Task: estimate the Boltzmann equation in PET-MAD, on a structure that the potential relaxed and DFT didn't result for BiCuO2 (C2/c) (temperature: 300).
Answer: directionally averaged lattice contribution to the thermal conductivity at 300 K (MLFF + BTE) 2.62 W/m-K, lattice contribution to the thermal conductivity at 300 K, maximum over all directions (Boltzmann transport, machine-learnt potential) 4.10 W/m-K, lowest directional lattice thermal conductivity at 300 K from the Boltzmann transport equation with a machine-learning interatomic potential 0.84 W/m-K, ratio of maximum to minimum directional lattice thermal conductivity at 300 K from the Boltzmann transport equation with a machine learning interatomic potential 4.89, directionally averaged lattice thermal conductivity κ$_L$ of the isotopically pure crystal at 300 K from the phonon BTE with an ML potential 2.63 W/m-K and avg. phonon linewidth/frequency (300 K, BTE, ML potential) 3.20 %